Calculated properties

polar o-Hf$_{0.75}$Zr$_{0.25}$O$_{2}$ with 6.25% of the cations replaced by Ba and 3.12% of the O sites left vacant as compensation (no applied stress, one quasirandom Hf$_{23}$Zr$_{7}$Ba$_{2}$O$_{62}$ supercell, single-domain homogeneous reversal, Pbcm-mediated, O crossing from one side of the cation planes to the other) was studied in r2SCAN+rVV10, where its volume per cation site (at the transition state) equals 33.44 Å³ and its calculated band gap (at the transition state) equals 4.08 eV.
Within r2SCAN+rVV10, Hf$_{0.5}$Zr$_{0.5}$O$_{2}$ (polar orthorhombic, No. 29) doped with Y and W on 6.25% and 3.12% of the cation sites respectively (zero stress, single Zr$_{15}$Hf$_{14}$Y$_{2}$WO$_{64}$ SQS, homogeneous polarization switching via the tetragonal phase) is found to have a volume per cation site (at the transition state) of 34.00 Å³ and a calculated band gap (at the transition state) of 3.25 eV.
Hf$_{0.5}$Zr$_{0.5}$O$_{2}$ (polar orthorhombic, No. 29) doped with Mg and Ta on 3.12% and 6.25% of the cation sites respectively (stress-free boundary conditions, one quasirandom Zr$_{15}$Hf$_{14}$Ta$_{2}$MgO$_{64}$ simulation cell, whole-cell polarization switching that swaps polar and spacer layers) was studied in r2SCAN+rVV10 (remark: another path to the same state is lower), where its volume per cation site (at the transition state) equals 35.40 Å³ and its calculated band gap (at the transition state) equals 4.63 eV.
Within r2SCAN+rVV10, polar orthorhombic (Pca21) Hf0.5Zr0.5O2 with N on 3.12% of the anion sites and F on 3.12% of the anion sites (stress-free, one quasi-random Hf16Zr16O60N2F2 cell) is found to have a volume per cation site of 33.65 Å³ and a mean polar displacement of the anions from their fluorite sites of 0.282 Å.
HfO$_{2}$ (polar orthorhombic, No. 29) doped with Ca and W on 3.12% and 3.12% of the cation sites respectively (zero stress, single Hf$_{30}$CaWO$_{64}$ SQS, lowest-energy unconstrained switching path found, 32 f.u. reversed) was studied in r2SCAN+rVV10, where its volume per cation site (at the transition state) equals 33.18 Å³ and its calculated band gap (at the transition state) equals 3.22 eV.
polar orthorhombic (Pca21) ZrO2 with Ba on 6.25% of the cation sites and compensating vacancies on 3.12% of the O sites ((111) film at +2% biaxial strain, one quasi-random Zr30Ba2O62 cell, lowest unconstrained path found for polarization reversal in 32 formula units) was studied in r2SCAN+rVV10 (remark: the polar phase is strongly distorted), where its volume per cation site (at the transition state) equals 34.95 Å³ and its calculated band gap (at the transition state) equals 3.94 eV.
Within r2SCAN+rVV10, rs-Al$_{0.75}$Sc$_{0.25}$N doped with 8.33 cation% Be and 8.33 anion% O (fully relaxed, single Al$_{32}$Sc$_{12}$Be$_{4}$N$_{44}$O$_{4}$ SQS) is found to have a volume per cation site of 18.07 Å³.
Within r2SCAN+rVV10, tetragonal (P42/nmc) ZrO2 with Sc on 6.25% of the cation sites and Cl on 3.12% of the anion sites (stress-free, one quasi-random Zr30Sc2O62Cl2 cell) (remark: the tetragonal cell is distorted, and is tetragonal only on average) is found to have a volume per cation site of 34.52 Å³.
Within r2SCAN+rVV10, polar o-HfO$_{2}$ with 12.5% of the cations replaced by Gd and 3.12% of the O sites left vacant as compensation ((111) film, ε$_{xx}$ = ε$_{yy}$ = 0%, single SQS cell (Hf$_{28}$Gd$_{4}$O$_{62}$)) is found to have a volume per cation site of 34.12 Å³, a mean polar displacement of the anions from their fluorite sites of 0.243 Å and a mean in-plane stress (positive if tensile) of 0.6 GPa.
Within r2SCAN+rVV10, polar o-HfO$_{2}$ with 6.25% of the cations replaced by Nd and 1.56% of the O sites left vacant as compensation ((111) film with ε$_{xx}$ = ε$_{yy}$ = +2% in the film plane, one Hf$_{30}$Nd$_{2}$O$_{63}$ SQS supercell, homogeneous reversal via space group Pbcm, O atoms traversing the cation planes) (remark: 4f levels left out) is found to have a volume per cation site (at the transition state) of 33.89 Å³ and a calculated band gap (at the transition state) of 3.98 eV.
wurtzite AlN with Zn on 16.7% of the cation sites and Zr on 16.7% of the cation sites ((0001) film at 0% biaxial strain, one quasi-random Al32Zn8Zr8N48 cell, uniform polarization reversal through the layered hexagonal structure) was studied in r2SCAN+rVV10, where its volume per cation site (at the transition state) equals 20.85 Å³, its c/a ratio (at the transition state) equals 1.442 and its calculated band gap (at the transition state) equals 1.07 eV.
Within r2SCAN+rVV10, AlN with dual cation substitution by Mg (16.7%) and Sn (16.7%) in the layered-hexagonal (h-BN-type) phase, layers held planar (fully relaxed, single Al$_{32}$Mg$_{8}$Sn$_{8}$N$_{48}$ SQS) is found to have a volume per cation site of 21.59 Å³ and a c/a ratio of 1.273.
Within r2SCAN+rVV10, polar o-HfO$_{2}$ with 6.25% of the cations replaced by La and 1.56% of the O sites left vacant as compensation (uniform switching through the tetragonal structure, (001) film, ε$_{biax}$ = -3%, one quasirandom Hf$_{30}$La$_{2}$O$_{63}$ cell) (remark: the tetragonal structure is distorted) is found to have a volume per cation site (at the transition state) of 32.56 Å³ and a calculated band gap (at the transition state) of 4.54 eV.
Within r2SCAN+rVV10, polar o-Hf$_{0.5}$Zr$_{0.5}$O$_{2}$ with 12.5% of the cations replaced by Y and 3.12% of the O sites left vacant as compensation (film constrained in plane to the (001) net of the polar phase, biaxially strained by 0%, own lowest-energy orientation, alloy modeled by one Hf$_{14}$Zr$_{14}$Y$_{4}$O$_{62}$ SQS) is found to have a volume per cation site of 34.21 Å³ and a mean in-plane stress (positive if tensile) of 0.0 GPa.
Within r2SCAN+rVV10, Mg,W:HfO$_{2}$, orthorhombic Pbcn, 6.25% Mg + 6.25% W on cation sites (fully relaxed, single Hf$_{28}$Mg$_{2}$W$_{2}$O$_{64}$ SQS) is found to have a volume per cation site of 36.06 Å³.
cubic rocksalt (B1) Zn$_{0.67}$Mg$_{0.33}$O doped with germanium on 4.17% of the cation sites, charge-balanced by vacancies on 4.17% of the cation sites (fully relaxed, single Zn$_{28}$Mg$_{16}$Ge$_{2}$O$_{48}$ SQS) was studied in r2SCAN+rVV10, where its volume per cation site equals 18.90 Å³.